Simulation summary

(Li, Ta)-codoped w-GaN with Li on 16.7% and Ta on 16.7% of cation sites, stress-free, Ga32Li8Ta8N48 SQS supercell, one configuration, monodomain by DFT-r2SCAN (remark: not checked against measurements) -> piezoelectric constant e31 -0.35 C/m², piezoelectric constant e15 -0.18 C/m², e31,eff of a substrate-clamped thin film -0.72 C/m²